[PBEsol] Si: silicon with 3 B and 1 Ga added, and 3 Si removed, structure 667d47: energy change from the start = -0.42 eV
[PBEsol] HfO2: monoclinic HfO2 with 1 N and 1 Si added, and 1 O removed, in charge state +2, structure 67a237: energy change from the start = -0.05 eV